r2SCAN+rVV10 run on single W adatom on the Ta_0.75Bi_0.25 top layer of Ta(110) (remark: a lower site may have been missed; the adatom is metastable, as it's lower once it enters or rearranges the surface; probably depends on the cell's size; the added element's arrangement is assumed) finished: energy change upon incorporation by exchange with a surface atom = -0.165 eV